Within HSE06 hybrid DFT, ZnIn4P4S [#160] is found to have a theoretical direct gap Eg^dir of 1.34 eV and a theoretical Eg^SOC of 1.30 eV.
B20 MnSi [#198] was studied in r2SCAN meta-GGA, where its E_form equals -0.3 eV atom⁻¹. Experiment gives it a formation enthalpy of -60 kJ/mol.
Within r2SCAN meta-GGA, RbScO2 [#166] is found to have an E_form of -2.9 eV atom⁻¹.
Within optB86b-vdW, Zr2TaTe6 [C2/m] is found to have a magnetization M of 0.0 μB/atom.
Within r2SCAN meta-GGA, CrFe11Si4 [#99] is found to have a calculated density of 7.22 g/cm³, an energy above the convex hull of competing phases of 66 meV/atom, a crystal binding energy relative to isolated atoms of 4.74 eV atom⁻¹ and a DOS(EF) of 0.58 per eV per atom.
Within r2SCAN+rVV10, the (10-1) surface plane of TeS4O14 [#14] is found to have a surface energy γ of 0.2 J m⁻².
Ag7AsS6 [P213] was studied in r2SCAN meta-GGA, where its calculated density equals 5.85 g/cm³, its energy above the convex hull of competing phases equals -10 meV/atom and its crystal binding energy relative to isolated atoms equals 3.06 eV atom⁻¹. Experimentally, Ag7AsS6 (P213) has a density of 5.96 g/cm³ (billingsleyite).
Within r2SCAN meta-GGA, the (111) surface plane of ScIn2Sn [#123] is found to have a surface energy γ of 0.4 J m⁻².
The (100) surface plane of InSbS [#12] was studied in r2SCAN+rVV10, where its semilocal electron affinity χ = E_vac − EC equals 4.10 eV and its ionisation potential from a semi-local functional equals 5.12 eV.
The (201) surface plane of Ti2WSi2 [#127] was studied in r2SCAN meta-GGA, where its vacuum work function equals 4.6 eV.
Within r2SCAN meta-GGA, the (017) surface plane of Sr3Cu4Ge4 [#71] is found to have a vacuum work function of 3.4 eV.
Sn3WO6 [C2/c] (carriers: electrons) was studied in HSE06 hybrid DFT, where its HSE06 electron effective mass along the lightest direction equals 0.44 m0, its largest principal electron effective mass (HSE06) equals 1.72 m0, its assured conduction-band density of states effective mass at the HSE06 level equals 0.60 m0, its n-type Fermi surface complexity factor Nv*K* from HSE06 equals 1.9, its assured electron complexity factor (HSE06) equals 0.9 and its smallest HSE06-calculated vertical energy difference between the electron band and the next band near the CB edge equals 0.04 eV.
Within RPBE, the (010) surface plane of sylvanite (AgAuTe4) (remark: relaxed again to a volume 9% larger than its try's) is found to have a hydrogen adsorption energy calculated with the RPBE functional of 0.75 eV, a DFT-RPBE OH adsorption energy of 1.21 eV and a ΔE_H* − ΔE_OH* from RPBE of -0.46 eV.
LuScRu2 [Fm-3m] was studied in DFT (PBEsol), where its bulk modulus B0 equals 149 GPa.
Sr3CdS4 [#215] was studied in r2SCAN meta-GGA, where its splitting between the lowest and next conduction bands at the conduction band minimum equals 1.65 eV, its smallest separation ΔE_min to the next band for near-edge hole states equals 0.00 eV, its hole effective mass in the lightest direction equals 10.44 m0, its largest principal effective mass of holes equals 10.44 m0, its magnitude of the exchange splitting of the valence band edge equals 0.00 eV and its energy separation between the highest and second-highest valence bands at the VBM k-point equals 0.00 eV.
KPbIO6 [#149] was studied in r2SCAN meta-GGA, where its volume equals 17 Å^3/atom.
The (110) surface of Mg17HgAl11 [Cm] was studied in r2SCAN meta-GGA, where its adsorption energy of intact NH3 (r²SCAN) equals -0.91 eV.
RuTeSe [P213] was studied in r2SCAN+rVV10, where its hydrogenic donor binding energy equals 9.1 meV, its effective Bohr radius of a hydrogenic donor equals 35.9 angstrom and its static permittivity εs in the screened Coulomb potential of a point charge equals 21.9.
Within HSE06 hybrid DFT, a V_S^0 center in CuHg2AlS4 [#82] (at the S-rich extreme) is found to have an E_form of 2.2 eV.
Within r2SCAN meta-GGA, the (10-11) surface of AlB2-type CaSi2 [P6/mmm] is found to have a vacuum work function of 3.9 eV.
Within r2SCAN meta-GGA, NpIn3 [Pm-3m] is found to have a magnetization M of 0.0 μB/atom.
TiRh4Be3 [P4/mmm] was studied in r2SCAN meta-GGA, where its magnetization M equals 0.0 μB/atom.
The (12-30) surface of Nb3S4 [P63/m] was studied in r2SCAN meta-GGA, where its surface energy γ equals 0.9 J m⁻².
Li3DyPd8Sn4 [#123] was studied in RPBE (remark: −0.21 eV on another face), where its oxygen adsorption energy calculated with the RPBE functional equals -0.93 eV.
Within rev-vdW-DF2, NdIrI [#166] is found to have a volume of 31 Å^3/atom.
Within r2SCAN meta-GGA, the (112) surface of LiAlCl4 [P-42c] is found to have a surface energy γ of 0.1 J m⁻².
Within r2SCAN meta-GGA, Dy2Cu2Sn [#65] (remark: 4f levels left out) is found to have a theoretical energy gap of 0.0 eV.
Within r2SCAN meta-GGA, Hf2Mo2C3 [#166] is found to have a bulk modulus B0 of 263 GPa.
Within r2SCAN+rVV10, InSbSe [#6] is found to have a Wulff area ratio A_{hkl}/A_total for the dominant form of 66 %.
The (001) surface plane of Ni4PdPt3 [#99] was studied in RPBE, where its hydrogen adsorption energy calculated with the RPBE functional equals -0.33 eV.
The (102) surface of Ta3Tc [P4/mmm] was studied in r2SCAN meta-GGA, where its vacuum work function equals 4.7 eV.
Within the study of a defect in HSE06 (with r2SCAN's lattice and size correction), Cl on O's site in Hf3ZrO8 [P1] is found to have a HSE06 donor charge transition level below the conduction band minimum of 0.63 eV, a HSE06 acceptor ionisation energy of the defect, measured from the top of the valence band of 5.21 eV and a deepest defect energy level above the VBM or below the CBM, whichever is closer (DFT-HSE06) of 0.63 eV.